Si3N4(10-10) [P6_3/m]/WC(10-11) [P-6m2] junction / r2SCAN+rVV10 (remark: an idealized interface; this method failed its lab check) / inverse interface capacitance 1/C_i (ions relaxed): -0.9 m²/F / added EOT (electronic + ionic response): -0.3 Å